DFT results

TiCo2IrSi5 (P3m1), -0.5% (0001) biaxial strain by DFT (r2SCAN) => unit cell dimension a 3.847 Å, lattice parameter c 9.757 Å, density ρ 6.616 g/cm^3, mean nearest-neighbor separation 2.330 Å, smallest first-neighbour distance of titanium 2.376 Å, longest Ti bond length in the first coordination shell 2.733 Å
Li2MnSnSe4 (I-4), +3% (110) biaxial strain by HSE12s => highest spin magnetic moment among all atomic sites 4.559 μB